Computed values

HSE06-D3(BJ)//r²SCAN+rVV10 gives the reaction ZrCl4 → ZrCl3* + Cl* (dissociative adsorption) on bare β-Si3N4(0001) (periodic cell with a 1.50 nm² cross section) (remark: other bonds change too) a computed energy gap of the thin slab including surface states at the reaction's saddle point of 2.51 eV.
r²SCAN on r²SCAN+rVV10 geometries predicts that a surface O atom (bonded to 3 Hf, and to Hf of the adsorbate; 1.5 Å below the adsorbate-free surface's top heavy atom) beside reacted Hf(NMe2)4 (split into C6H19HfN3 (with H from the slab, on Hf and O) and C2H7N (with H from the slab, with no bond to the surface)) on hydroxylated monoclinic HfO2(-111), with 2.3 terminal OH, 2.3 bridging OH and 2.3 H2O per nm² (coverage 0.76 per nm²) (remark: other products may be lower) has an atoms-in-molecules (AIM) charge on O in the ground state of -1.37 e and a QTAIM charge of O in the presence of the core hole, including the hole's charge of -0.83 e.
r²SCAN+rVV10//rev-vdW-DF2 gives the reaction NH₃* + Cl* → NH₂* + HCl* on Al-terminated Ni₂Al₃(101̄1) (remark: not checked against measurements) a surface reaction energy ΔE, each adsorbate in its own cell of 1.39 eV.
optB88-vdW//rev-vdW-DF2 gives the reaction Rh(acac)3(g) + 15/16 Si2H6(g) → Rh(s) + 15/8 SiH3OC(CH3)(CHC(CH3)(O))(g) + 9/8 CHCOH(g) + 1.406 C2H4(g) + 9/16 CO2(g) (acac: acetylacetonate) (remark: this method missed its lab check, putting depositions too far uphill) a reaction energy (electronic) of 3.54 eV, a reaction Gibbs energy at 200 °C with all gaseous species at partial pressures of 1 bar of 0.75 eV, a reaction Gibbs energy at 300 °C with all gaseous species at partial pressures of 1 bar of 0.22 eV and a reaction Gibbs energy at 400 °C with all gaseous species at partial pressures of 1 bar of -0.30 eV.
rev-vdW-DF2 gives the reaction Mo((CH3)3CN)2(N(CH3)2)2* → Mo((CH3)3CN)(N(CH3)2)2* + (CH3)3CN* on Si-terminated tetragonal MoSi2(112) precovered with 4.8 H per nm² (simulation cell of 1.65 nm² in the surface plane) (remark: this method missed its lab check on clean surfaces' barriers) a forward activation barrier from the adsorbed reactant of 1.62 eV and a saddle-point energy with respect to the gaseous reactant of -1.23 eV.
one-shot HSE06 on r²SCAN+rVV10 orbitals and geometries predicts that an unsupported (101) thin film of I41/amd anatase TiO₂ with a thickness of 6 metal-atom layers (2×1 cell, bare, doped with 2 N for O and 1 O vacancy per 39 Å² cell, dopants in the middle layers) (remark: not checked against measurements; one-shot gaps come out too wide in this compound; the k-mesh can miss a band edge) has an E_vac − E_CBM at the surface with the higher vacuum level of 4.12 eV, a χ (surface with lower E_vac) of 4.06 eV and a computed E_g (counting any surface states) of 3.60 eV.
transition-state theory on PBEsol predicts that W/Cu(100) (single W adatom, 0.25 ML N) (remark: not checked against measurements; the adatom is metastable, as it's lower once it enters or rearranges the surface; the added element's arrangement is assumed; the prefactor is assumed, and may be tenfold off) has a jump rate per path along the easiest diffusion direction at 25 °C of 1e-15 s⁻¹, a jump rate per path along the easiest diffusion direction at 100 °C of 4.9e-10 s⁻¹, a jump rate per path along the easiest diffusion direction at 250 °C of 0.0016 s⁻¹ and a jump rate per path along the easiest diffusion direction at 400 °C of 6.9 s⁻¹.
ωB97M-V/SMD//B3LYP-D4 with no outer waters gives Au(C₃H₃O₄)(H₂O)₃²⁺ (aq) (square planar, singlet, ligand bound by 1 carboxyl O, protonated at carboxyl O; ligand, in any protonation state: malonate) an energy of the highest occupied molecular orbital of -11.250 eV, a lowest unoccupied molecular orbital (LUMO) energy (state may be diffuse) of -2.589 eV, a ΔG_solv (implicit solvent) of -970.2 kJ mol⁻¹ and a total dipole moment (COM origin) of 8.86 D.
DD-r²SCAN gives a S–vacancy defect pair (SAs–VAs) in zinc-blende gallium arsenide (space group F4̄3m) (net magnetization 0 μB (q = +2), 1 μB (q = +1)) (remark: one charge is never the lowest (negative U); the pair isn't bound at some charges; the carrier changes its orbital on the way; one vibration describes it poorly; from an extrapolated curve; such barriers missed their lab check, and real ones can be far lower) a classical electron capture barrier at charge +2 from the configuration coordinate diagram of 0.01 eV.
RPBE predicts that a Ga dangling bond with two As and one O back-bond near the Al₂O₃/cation-terminated In₀.₅Ga₀.₅As(001) interface (0.5 Å into the In0.5Ga0.5As from interface 1, the upper cation-terminated (001) face of In0.5Ga0.5As against Al2O3, total charge 0, reaction: among the atoms of Ga• + HCl, a step that breaks As-In, In-O, O-Al and Cl-H and forms In-O, In-Cl, Ga-H and Al-O) (remark: one path at one site in one model; a more direct path may be much lower; an end point may not be fully relaxed; not checked against measurements) has an energy of the transition state relative to the final state of 0.10 eV.
r2SCAN predicts that H migration by the interstitial mechanism in Ti5Si3 (space group P63/mcm) (at the highest saddle for diffusion in three dimensions, H next to 2 Si and 4 Ti) has a nearest H–Si separation of 1.73 Å, a nearest H–Ti separation of 2.09 Å, a d(H–nearest ideal Si site) of 1.51 Å and a jump length of H of 0.61 Å.
r2SCAN gives a Ga atom (with a share of the trapped electrons; neighbours O at 1.94, 1.98, 2.07 and 2.25 Å; nearest metal Zn at 2.53 Å; 1.91 Å from the defect) at an O vacancy holding one H (charge -1; as H on metal; the missing O was bonded to 1 In, 1 Ga and 2 Zn; nearest metals Zn at 1.3 Å, Ga at 1.9 Å, Zn at 1.9 Å, In at 2.6 Å and Ga at 3.2 Å) in amorphous phase of InGaZnO₄ (3 K/ps quench) (remark: not checked against measurements; a learned potential made the glass; it may ionize in a larger cell; metals trap two of the electrons, and in HSE06 such forms are almost never as stable as charge +1; without the cell's charged background, about 0.2 eV higher per unit of positive charge; with the core hole its sign may differ) an initial-state contribution to the Ga 1s binding energy shift from the average over Ga atoms in the defect-free film of 0.09 eV and an initial-state Ga 1s core-level binding energy shift relative to the same atom in the defect-free structure of -0.14 eV.